DFT results

Zr2Be17 (R-3m), electrons by r²SCAN+SOC (remark: The undoped crystal's own electrons and holes change the coefficient by 10 μV/K or more up to 10²¹ per cm³ at 300 K, up to 10²¹ at 600 K and up to 10²¹ at 900 K, and the second set's often at heavier doping and lower temperature too. Those values, of which some even have their sign reversed, hang on the overlap, and on giving electrons and holes the same relaxation time) -> 300 K Seebeck coefficient when doped to 1e+18 carriers per cubic centimeter 2 μV/K, 300 K Seebeck coefficient when doped to 1e+19 carriers per cubic centimeter 2 μV/K, 300 K Seebeck coefficient when doped to 1e+20 carriers per cubic centimeter 1 μV/K, 300 K Seebeck coefficient when doped to 1e+21 carriers per cubic centimeter -1 μV/K
tetragonal Rb3PdH5 (P4/mbm), holes by r²SCAN+SOC -> 300 K Seebeck coefficient when doped to 1e+18 carriers per cubic centimeter 506 μV/K, 300 K Seebeck coefficient when doped to 1e+19 carriers per cubic centimeter 311 μV/K, 300 K Seebeck coefficient when doped to 1e+20 carriers per cubic centimeter 135 μV/K, 300 K Seebeck coefficient when doped to 1e+21 carriers per cubic centimeter 38 μV/K
MgGeF6 (R-3), holes by r²SCAN+SOC (remark: The holes are so heavy that they may hop rather than move in bands, which the calculation assumes) -> 300 K Seebeck coefficient when doped to 1e+18 carriers per cubic centimeter 868 μV/K, 300 K Seebeck coefficient when doped to 1e+19 carriers per cubic centimeter 670 μV/K, 300 K Seebeck coefficient when doped to 1e+20 carriers per cubic centimeter 472 μV/K, 300 K Seebeck coefficient when doped to 1e+21 carriers per cubic centimeter 276 μV/K
wurtzite gallium nitride, holes by HSE06+SOC -> 300 K Seebeck coefficient when doped to 1e+18 carriers per cubic centimeter 615 μV/K, 300 K Seebeck coefficient when doped to 1e+19 carriers per cubic centimeter 418 μV/K, 300 K Seebeck coefficient when doped to 1e+20 carriers per cubic centimeter 229 μV/K, 300 K Seebeck coefficient when doped to 1e+21 carriers per cubic centimeter 78 μV/K
rhombohedral BaSr3Ca2Mo2O12 (R3m), holes by r²SCAN+SOC -> 300 K Seebeck coefficient when doped to 1e+18 carriers per cubic centimeter 741 μV/K, 300 K Seebeck coefficient when doped to 1e+19 carriers per cubic centimeter 543 μV/K, 300 K Seebeck coefficient when doped to 1e+20 carriers per cubic centimeter 346 μV/K, 300 K Seebeck coefficient when doped to 1e+21 carriers per cubic centimeter 158 μV/K
InAlS2 (C2/c), holes by HSE06+SOC -> 300 K Seebeck coefficient when doped to 1e+18 carriers per cubic centimeter 573 μV/K, 300 K Seebeck coefficient when doped to 1e+19 carriers per cubic centimeter 376 μV/K, 300 K Seebeck coefficient when doped to 1e+20 carriers per cubic centimeter 186 μV/K, 300 K Seebeck coefficient when doped to 1e+21 carriers per cubic centimeter 48 μV/K
monoclinic LiLaP4O12 (lithium lanthanum tetraphosphate) (C2/c), holes by r²SCAN+SOC (remark: The holes are so heavy that they may hop rather than move in bands, which the calculation assumes) -> 300 K Seebeck coefficient when doped to 1e+18 carriers per cubic centimeter 819 μV/K, 300 K Seebeck coefficient when doped to 1e+19 carriers per cubic centimeter 621 μV/K, 300 K Seebeck coefficient when doped to 1e+20 carriers per cubic centimeter 422 μV/K, 300 K Seebeck coefficient when doped to 1e+21 carriers per cubic centimeter 224 μV/K
orthorhombic ScNbIr2Sb2 (Pmn21), holes by HSE06+SOC -> 300 K Seebeck coefficient when doped to 1e+18 carriers per cubic centimeter 494 μV/K, 300 K Seebeck coefficient when doped to 1e+19 carriers per cubic centimeter 299 μV/K, 300 K Seebeck coefficient when doped to 1e+20 carriers per cubic centimeter 120 μV/K, 300 K Seebeck coefficient when doped to 1e+21 carriers per cubic centimeter 22 μV/K
orthorhombic Ba5As2O2 (Ima2), holes by HSE06+SOC -> 300 K Seebeck coefficient when doped to 1e+18 carriers per cubic centimeter 603 μV/K, 300 K Seebeck coefficient when doped to 1e+19 carriers per cubic centimeter 405 μV/K, 300 K Seebeck coefficient when doped to 1e+20 carriers per cubic centimeter 211 μV/K, 300 K Seebeck coefficient when doped to 1e+21 carriers per cubic centimeter 43 μV/K
trigonal BaCa(SO4)2 (P-3m1), CB electrons by r²SCAN+SOC -> 300 K Seebeck coefficient when doped to 1e+18 carriers per cubic centimeter -443 μV/K, 300 K Seebeck coefficient when doped to 1e+19 carriers per cubic centimeter -250 μV/K, 300 K Seebeck coefficient when doped to 1e+20 carriers per cubic centimeter -90 μV/K, 300 K Seebeck coefficient when doped to 1e+21 carriers per cubic centimeter -20 μV/K
monoclinic BaGaNbO5 (C2/c), CB electrons by r²SCAN+SOC -> 300 K Seebeck coefficient when doped to 1e+18 carriers per cubic centimeter -569 μV/K, 300 K Seebeck coefficient when doped to 1e+19 carriers per cubic centimeter -374 μV/K, 300 K Seebeck coefficient when doped to 1e+20 carriers per cubic centimeter -205 μV/K, 300 K Seebeck coefficient when doped to 1e+21 carriers per cubic centimeter -82 μV/K
InTe (R3m), holes by r²SCAN+SOC (remark: The undoped crystal's own electrons and holes change the coefficient by 10 μV/K or more up to 10¹⁸ per cm³ at 900 K, and the second set's often at heavier doping and lower temperature too. Those values hang on the gap, and on giving electrons and holes the same relaxation time. r2SCAN usually makes a gap too narrow. HSE06 gives these bands a gap of 0.90 eV) -> 300 K Seebeck coefficient when doped to 1e+18 carriers per cubic centimeter 345 μV/K, 300 K Seebeck coefficient when doped to 1e+19 carriers per cubic centimeter 166 μV/K, 300 K Seebeck coefficient when doped to 1e+20 carriers per cubic centimeter 53 μV/K
half-Heusler HoPtSb, holes by r²SCAN+SOC (remark: The undoped crystal's own electrons and holes change the coefficient by 10 μV/K or more up to 10¹⁹ per cm³ at 600 K and up to 10¹⁹ at 900 K, and the second set's often at heavier doping and lower temperature too. Those values hang on the gap, and on giving electrons and holes the same relaxation time. In the DFT code and without spin-orbit coupling, HSE06 gives these bands a gap of 0.74 eV) -> 300 K Seebeck coefficient when doped to 1e+18 carriers per cubic centimeter 342 μV/K, 300 K Seebeck coefficient when doped to 1e+19 carriers per cubic centimeter 169 μV/K, 300 K Seebeck coefficient when doped to 1e+20 carriers per cubic centimeter 56 μV/K
monoclinic Ti(PO4)F (C2/c), CB electrons by r²SCAN+SOC -> 300 K Seebeck coefficient when doped to 1e+18 carriers per cubic centimeter -685 μV/K, 300 K Seebeck coefficient when doped to 1e+19 carriers per cubic centimeter -487 μV/K, 300 K Seebeck coefficient when doped to 1e+20 carriers per cubic centimeter -293 μV/K, 300 K Seebeck coefficient when doped to 1e+21 carriers per cubic centimeter -123 μV/K
orthorhombic Sr2MgP2 (Cmc21), holes by r²SCAN+SOC -> 300 K Seebeck coefficient when doped to 1e+18 carriers per cubic centimeter 491 μV/K, 300 K Seebeck coefficient when doped to 1e+19 carriers per cubic centimeter 297 μV/K, 300 K Seebeck coefficient when doped to 1e+20 carriers per cubic centimeter 137 μV/K, 300 K Seebeck coefficient when doped to 1e+21 carriers per cubic centimeter 64 μV/K
orthorhombic CuScZrS4 (Imma), holes by HSE06+SOC -> 300 K Seebeck coefficient when doped to 1e+18 carriers per cubic centimeter 520 μV/K, 300 K Seebeck coefficient when doped to 1e+19 carriers per cubic centimeter 328 μV/K, 300 K Seebeck coefficient when doped to 1e+20 carriers per cubic centimeter 160 μV/K, 300 K Seebeck coefficient when doped to 1e+21 carriers per cubic centimeter 45 μV/K
monoclinic Cu2ZnSiSe2S2 (C2), CB electrons by HSE06+SOC -> 300 K Seebeck coefficient when doped to 1e+18 carriers per cubic centimeter -287 μV/K, 300 K Seebeck coefficient when doped to 1e+19 carriers per cubic centimeter -116 μV/K, 300 K Seebeck coefficient when doped to 1e+20 carriers per cubic centimeter -41 μV/K
orthorhombic CoAsS (cobalt sulfarsenide) (Pmn21), holes by HSE06+SOC -> 300 K Seebeck coefficient when doped to 1e+18 carriers per cubic centimeter 429 μV/K, 300 K Seebeck coefficient when doped to 1e+19 carriers per cubic centimeter 239 μV/K, 300 K Seebeck coefficient when doped to 1e+20 carriers per cubic centimeter 90 μV/K, 300 K Seebeck coefficient when doped to 1e+21 carriers per cubic centimeter 18 μV/K
trigonal HfSeS (P3m1), holes by HSE06+SOC -> 300 K Seebeck coefficient when doped to 1e+18 carriers per cubic centimeter 412 μV/K, 300 K Seebeck coefficient when doped to 1e+19 carriers per cubic centimeter 223 μV/K, 300 K Seebeck coefficient when doped to 1e+20 carriers per cubic centimeter 95 μV/K, 300 K Seebeck coefficient when doped to 1e+21 carriers per cubic centimeter 34 μV/K
rhombohedral Sb2TeS2 (R3m), holes by r²SCAN+SOC (remark: The undoped crystal's own electrons and holes change the coefficient by 10 μV/K or more up to 10¹⁸ per cm³ at 600 K and up to 10¹⁹ at 900 K, and the second set's often at heavier doping and lower temperature too. Those values hang on the gap, and on giving electrons and holes the same relaxation time. r2SCAN usually makes a gap too narrow. HSE06 gives these bands a gap of 0.70 eV) -> 300 K Seebeck coefficient when doped to 1e+18 carriers per cubic centimeter 501 μV/K, 300 K Seebeck coefficient when doped to 1e+19 carriers per cubic centimeter 311 μV/K, 300 K Seebeck coefficient when doped to 1e+20 carriers per cubic centimeter 170 μV/K, 300 K Seebeck coefficient when doped to 1e+21 carriers per cubic centimeter 64 μV/K
Cd2Ru(CN)6 (P-31m), electrons by HSE06+SOC -> 300 K Seebeck coefficient when doped to 1e+18 carriers per cubic centimeter -464 μV/K, 300 K Seebeck coefficient when doped to 1e+19 carriers per cubic centimeter -270 μV/K, 300 K Seebeck coefficient when doped to 1e+20 carriers per cubic centimeter -105 μV/K, 300 K Seebeck coefficient when doped to 1e+21 carriers per cubic centimeter -65 μV/K
Al7S10 (R32), electrons by HSE06+SOC -> 300 K Seebeck coefficient when doped to 1e+18 carriers per cubic centimeter -566 μV/K, 300 K Seebeck coefficient when doped to 1e+19 carriers per cubic centimeter -369 μV/K, 300 K Seebeck coefficient when doped to 1e+20 carriers per cubic centimeter -183 μV/K, 300 K Seebeck coefficient when doped to 1e+21 carriers per cubic centimeter -30 μV/K
orthorhombic ZnTa2O6 (zinc tantalate) (Imm2), CB electrons by HSE06+SOC -> 300 K Seebeck coefficient when doped to 1e+18 carriers per cubic centimeter -578 μV/K, 300 K Seebeck coefficient when doped to 1e+19 carriers per cubic centimeter -385 μV/K, 300 K Seebeck coefficient when doped to 1e+20 carriers per cubic centimeter -222 μV/K, 300 K Seebeck coefficient when doped to 1e+21 carriers per cubic centimeter -69 μV/K
rhombohedral SiAsTe3 (R-3), CB electrons by HSE06+SOC -> 300 K Seebeck coefficient when doped to 1e+18 carriers per cubic centimeter -285 μV/K, 300 K Seebeck coefficient when doped to 1e+19 carriers per cubic centimeter -158 μV/K, 300 K Seebeck coefficient when doped to 1e+20 carriers per cubic centimeter -98 μV/K, 300 K Seebeck coefficient when doped to 1e+21 carriers per cubic centimeter -36 μV/K